We ran HSE on cation–anion codoped Pca2₁ Hf$_{0.5}$Zr$_{0.5}$O$_{2}$ (Ta on 6.25% of cation sites, N on 3.12% of anion sites) (stress-free, Hf$_{15}$Zr$_{15}$Ta$_{2}$O$_{62}$N$_{2}$ SQS supercell, one configuration) (remark: not checked against measurements) and found that its calculated band gap (counting any defect levels) is 5.00 eV.

We ran r2SCAN+rVV10//rev-vdW-DF2 on the reaction CH2CHCHCH2* → CH2CHCCH2* + H* on Rh(111) (remark: the same calculation in rev-vdW-DF2 missed its lab check; the slab's lower magnetic state isn't used) and found that its forward barrier E$_{a}$,fwd, referenced to the adsorbed reactant is 0.43 eV and its E$_{a}$,app (from the gas-phase reactant) is -2.29 eV.

When the $\mathrm{B_{C}}$-$\mathrm{V_{C}}$ associate in diamond (carbon) (charge -1, spin 1, about C3v symmetry, nucleus: C with 4 C at 1.51 to 1.56 Å, 1.51 Å from the atom with the most spin, mean of 3 alike) is calculated with r2SCAN on HSE06 geometries, the N↑ − N↓ in the atom's Voronoi cell is -0.008 electrons.

When gaseous TeOF2⁻ (doublet, anion of: difluorooxotellurium) is calculated with ωB97X-D3(BJ), the d(Te–O) is 1.799 Å, the Te(center)–F(ligand) distance is 2.062 Å, the angle subtended at Te by two F atoms is 171 °, the smallest angle subtended at tellurium by its fluorine and oxygen neighbours is 94 ° and the θ$_{max}$(F–Te–O) is 95 °.

When bis(1-dimethylamino-2-methyl-2-propoxo)nickel adsorbed on α-cristobalite SiO2(101) with 4.9 single silanols per nm² (0.61 intact molecules per nm²) is calculated with HSE06-D3//r2SCAN+rVV10 (remark: the same calculation in r2SCAN+rVV10 missed its lab check), the E$_{ads}$ (negative for stable adsorption) is -1.87 eV.

When a free-standing 1.91 nm diameter [001] nanowire of CuAl2 [I4/mcm] (96 atoms per repeat, as Al64Cu32) is calculated with r²SCAN, the N(E$_{F}$) is 0.354 states/(eV atom).

When a Zn atom (bonded to 4 O; 3.13 Å from the defect) at interstitial H (charge -1; as a hydroxyl; nearest metals Ga at 2.4 Å, In at 2.6 Å, Ga at 2.6 Å, In at 3.0 Å and Zn at 3.1 Å) in In-Ga-Zn oxide (amorphous, 2:3:1 metal atomic ratio) is calculated with HSE06 on r2SCAN geometries (remark: such values missed their lab check; a learned potential made the glass; metals trap two of the electrons, and in HSE06 such forms are almost never as stable as charge +1), the QCC C_Q for Zn-67 is 13.1 MHz.

When an m-Hf$_{0.5}$Zr$_{0.5}$O$_{2}$ (011) slab in vacuum (P21/c, 8 cation layers) (Hf and Zr occupying alternate planes, 2×1 surface unit cell, adsorbate-free) is calculated with one-shot HSE06 on r2SCAN+rVV10 orbitals and geometries (remark: this method missed its lab check; the k-mesh can miss a band edge), the average bulk-referenced IP of the two surfaces is 7.04 eV.

When the $\mathrm{As_{Si}}$-$\mathrm{O_{i}}$ associate in 4H-silicon carbide (4H polytype, charge 0, spin 1/2, on the quasi-cubic site of Si, about C1 symmetry, nucleus: C with 4 Si at 1.88 to 1.90 Å, 3.6 Å from the atom with the most spin) is calculated with HSE (remark: this charge is never the stable one; probably depends on the cell's size), the principal ¹³C hyperfine coupling constant of smallest magnitude is 31.9 MHz, the ¹³C hyperfine tensor eigenvalue with the second-largest absolute value is 32.3 MHz, the largest-magnitude principal component of the carbon-13 HFC tensor is 32.9 MHz and the part of the ¹³C hyperfine constant a$_{iso}$ due to core-electron spin polarization is 0.96 MHz.

When H diffusion away from the bulk at the Al-terminated RuAl(100) surface (subsurface (up to 2.15 Å deep) → surface, most stable site of each, for the weakest-bound H at 9.8 atoms/nm² (7/cell), others still adsorbed) is calculated with RPBE on rescaled rev-vdW-DF2 geometries (remark: not checked against measurements), the overall electronic energy barrier (w/o ZPVE) is 0.18 eV.

We ran GGA-PBEsol on tetragonal yttrium dicarbide [I4/mmm, #139] (DFT-r2SCAN optimised crystal structure) and found that its Sharvin conductance per unit area through the (001) plane is 0.823 ×10¹⁵ S/m², its Sharvin conductance per unit area through the (100) plane is 0.682 ×10¹⁵ S/m², its Sharvin conductance per unit area through the (110) plane is 0.632 ×10¹⁵ S/m², its Sharvin conductance per unit area through the (101) plane is 0.727 ×10¹⁵ S/m² and its Sharvin conductance per unit area through the (111) plane is 0.669 ×10¹⁵ S/m².

We ran r²SCAN on amorphous indium gallium zinc oxide (In:Ga:Zn = 3:1:1 in atomic ratio) with interstitial hydrogen (E$_{F}$ = E$_{CBM}$, μ = ½E(H$_{2}$)) (remark: a learned potential made the glass; not checked against measurements; some of its traps are shallow in r2SCAN, and may ionise in a larger cell) and found that its SD of E$_{form}$ over sites (charge state -1) is 0.34 eV.

We ran DD-RSH-CAM on a $\mathrm{Au_{Si}}$ center in zinc blende GeSi (remark: unreliable, as a larger cell changes the relaxation energy greatly) and found that its average phonon energy ⟨ħω⟩ for hole trapping at a defect of charge -1 is 30 meV.

We ran r2SCAN with semicore states on an O atom (bonded to 3 In and 1 Zn at 2.02 to 2.23 Å) in In-Ga-Zn oxide (amorphous, 5:1:6 metal atomic ratio) (defect-free, melt-quenched sample 1) (remark: such values missed their lab check; a learned potential made the glass) and found that its NQCC C_Q for ¹⁷O is 2.12 MHz.

We ran ωB97M-V//ωB97X-D3(BJ) on gaseous PtBr (name: platinum monobromide) (remark: not checked against measurements) and found that its ionization energy (adiabatic) is 9.34 eV.

When the reaction MoO2Cl2 → MoO2Cl* + Cl* on hydroxylated m-ZrO$_{2}$(-111) with 4.5 × 10¹⁴ bridging OH/cm² (slab cell with a surface area of 1.33 nm²) is calculated with HSE06-D3(BJ)//r2SCAN+rVV10 (remark: r2SCAN+rVV10 missed its lab check on barriers; includes a rearrangement of the surface; other bonds change too), the activation energy from the adsorbed state is 0.51 eV.

We ran PBEsol ΔSCF on r2SCAN+rVV10 geometries on a Si atom (bonded to C and 3 Cl) of gaseous trichloro(propyl)silane (Si(nPr)Cl3) (free molecule) and found that its Si 2p3/2 XPS binding energy on the vacuum scale with single-line experimental calibration is 108.76 eV and its Si 2p3/2 CLS relative to Si coordinated to 4 H in an isolated SiH$_{4}$ molecule is 1.66 eV.

We ran harmonic transition-state theory on optB88-vdW//rev-vdW-DF2 on the reaction MoI3* → MoI2* + I* on Si-terminated tetragonal MoSi2(112) (remark: the same calculation in rev-vdW-DF2 missed its lab check on barriers) and found that its lg(k$_{fwd}$/s⁻¹) at 200 °C is 12.1, its lg(k$_{fwd}$/s⁻¹) at 300 °C is 12.1, its lg(k$_{fwd}$/s⁻¹) at 400 °C is 12.1 and its 300 °C reverse rate constant per site at unit coverages, log10(k/s⁻¹) is 9.9.

When a $\mathrm{Mg_{i}}$ center in zinc blende gallium(III) phosphide (under the most favourable growth conditions for the dopant, Δμ_Mg = -0.67 eV relative to the elemental phase) is calculated with r2SCAN with HSE06 band edges (remark: a lower state may be missing; the defect may not keep this charge in a larger cell; not checked against measurements), the defect formation energy at the valence band maximum (q = -1) is 6.31 eV and the defect formation energy at the valence band maximum (q = -2) is 9.22 eV.

When one impact of a neutral 15 eV Ar atom on Si(100)-(2×1), with one F on each dimer atom (incident along the normal, aimed at a point 0.1 Å from the highest atom, which is F, on a line that passes 0.11 Å from F 1.5 Å above the top and 0.60 Å from Si at the top, slab at 0 K, at the moment of the greatest force on the projectile) is calculated with r2SCAN molecular dynamics (remark: one trajectory, not a mean), the instantaneous force on the projectile is 21.0 eV/Å, the nearest-neighbour projectile–F separation d$_{NN}$ is 1.66 Å and the depth z of the projectile (z = 0 at the topmost host atom, z > 0 below) is -2.96 Å.

We ran r2SCAN-D4//ωB97X-D3(BJ) on the gas-phase ion-pair formation e⁻ + Ga(iPr)2 → Ga(iPr)⁺ + iPr⁻ + e⁻ (remark: not checked against measurements) and found that its thermochemical onset at 0 K is 8.39 eV.

When a Zn atom (with a share of the trapped electrons; neighbours O at 1.98, 1.99 and 2.05 Å; nearest metal Ga at 2.51 Å; 1.45 Å from the defect) at an O vacancy (charge 0; the missing O was bonded to 2 Ga and 1 Zn; nearest metals Ga at 1.4 Å, Zn at 1.4 Å, Ga at 2.1 Å, Zn at 3.5 Å and Zn at 3.6 Å) in amorphous InGaZnO$_{4}$ generated with a cooling rate of 3 K/ps is calculated with r²SCAN (remark: a learned potential made the glass), the additional s electron count in the atom's sphere compared with its defect-free value is 0.05.

We ran RPBE on rescaled r2SCAN geometries on a free-standing [111] nanowire (d = 0.86 nm) of molybdenum (Mo) [Im-3m, #229] (10 atoms/cell) (remark: not checked against measurements) and found that its excess energy with respect to bulk at 0 K is 1.325 eV per atom and its energy relative to bulk, normalised to the nominal surface area (T = 0 K) is 2.86 J m-2.

When a free-standing wurtzite (P6_3mc) GaN(11-20) slab with 10 cation layers (each surface carrying 4 added H$_{2}$O per 29 Å²) is calculated with one-shot HSE06 on r2SCAN+rVV10 orbitals and geometries (remark: this method missed its lab check; some molecules are loosely bound and turn easily; sensitive to the arrangement of H; the k-mesh can miss a band edge), the average bulk-referenced IP of the two surfaces is 6.00 eV.

When an O atom (neighbours Ga at 1.82 Å (which has 4 O), Zn at 1.93 Å (4 O), In at 2.29 Å (6 O)) in In-Ga-Zn oxide (amorphous, 1:1:2 metal atomic ratio) (quenched, defect-free, sample ID 4, 1 eV broadening applied, energy calibrant: measured ZnO peak) is calculated with r2SCAN with half a core hole (remark: such values missed their lab check; a learned potential made the glass), the onset energy of the oxygen K-edge NEXAFS spectrum at the 0.25 Mb level is 532.02 eV, the centre of gravity of the oxygen K-edge X-ray absorption spectrum over 528–548 eV is 538.58 eV, the X-ray absorption peak energy E$_{p}$ (O K edge, 1st of 2 peaks) is 534.5 eV and the position of the 2nd of 2 oxygen K-edge absorption peaks is 545.3 eV.

We ran DD-RSH-CAM on a $\mathrm{Sb_{Al}}$ center in zinc blende aluminium phosphide [F-43m, #216] and found that its emission FWHM at 300 K for hole capture in charge state +1 is 0.35 eV.

When the gas-phase dissociative electron attachment e⁻ + SnF2Cl → SnFCl + F⁻ is calculated with CCSD(T)//ωB97X-D3(BJ) (remark: not checked against measurements), the thermochemical onset at 0 K is -0.61 eV.

When gaseous Zr(OEt)⁻ (triplet, anion of: ethoxozirconium) is calculated with ωB97X-D3(BJ), the Hirshfeld charge on Zr is -0.63 e, the sum of Hirshfeld atomic charges over the ethoxo ligand is -0.37 e, the unpaired spin population on zirconium from Hirshfeld analysis is 1.97 and the OEt Hirshfeld spin population is 0.03.

When a two-atom system of uncharged Co and In in free space (lowest electronic state found, classical scattering, repulsive part of the potential, vs. center-of-mass energy) is calculated with scalar-relativistic CCSD(T) (remark: not checked against measurements; less sure, as one determinant describes the pair poorly), the diffusion cross-section Q⁽¹⁾ at E = 100 eV is 4.38 Å² and the diffusion cross-section Q⁽¹⁾ at E = 300 eV is 2.72 Å².

When a $\mathrm{P_{Sb}}$ center in tellurantimony (antimony tritelluride) is calculated with r2SCAN+rVV10, the Q$_{Bader}$(P), q = 0 is -0.03 e.

We ran PW6B95-D3(BJ)//ωB97X-D3(BJ) on the entrance-channel complex of WCl$_{5}$(g) + Si(O)(OSiH$_{3}$)$_{2}$(g) → W(OSiCl(OSiH$_{3}$)$_{2}$)Cl$_{4}$(g) (doublet; second reactant: a molecular model of a silanone, which is an Si=O; surface modeled: silica) (remark: not checked against measurements; strong spin-orbit coupling is left out) and found that its relative enthalpy ΔH at 298 K (isolated reactants taken as zero) is -67.9 kJ mol⁻¹.

We ran DD-RSH-CAM on a $\mathrm{Ti_{i}}$ center in fluorite cerium(IV) oxide (remark: this charge state isn't settled) and found that its d$_{min}$(Ti–O), q = +5 is 1.82 Å, its d$_{min}$(Ti–O), q = +4 is 1.84 Å and its d$_{min}$(Ti–O), q = +2 is 2.24 Å.